Within HSE06 on r2SCAN geometries, an O atom (neighbours Ga at 1.83 Å (which has 4 O), Ga at 1.93 Å (4 O), Ga at 1.97 Å (4 O); 2.11 Å from the defect) at an O vacancy (charge +2; the missing O was bonded to 2 Ga and 1 Zn; nearest metals Ga at 1.8 Å, Zn at 2.5 Å, Ga at 2.6 Å, Ga at 2.7 Å and Ga at 3.4 Å) in amorphous oxide of Ga and Zn in the atomic ratio 1:1 (remark: such values missed their lab check; a learned potential made the glass; includes a lasting rearrangement of the glass) is found to have a ¹⁷O quadrupolar coupling constant C_Q of 5.87 MHz and an asymmetry η_Q of the quadrupole coupling tensor of 0.21. Within r²SCAN, an O atom (bonded to 3 In; 3.99 Å from the defect) at an O vacancy holding one H (charge -1; as H on metal; the missing O was bonded to 3 In; nearest metals In at 1.8 Å, In at 2.0 Å, In at 3.0 Å, In at 3.5 Å and Zn at 3.5 Å) in amorphous oxide of In and Zn in the atomic ratio 2:1 (remark: such values missed their lab check; a learned potential made the glass; it may ionize in a larger cell; metals trap two of the electrons, and in HSE06 such forms are almost never as stable as charge +1; includes a lasting rearrangement of the glass) is found to have a ¹⁷O quadrupolar coupling constant C_Q of 5.54 MHz and an asymmetry η_Q of the quadrupole coupling tensor of 0.47.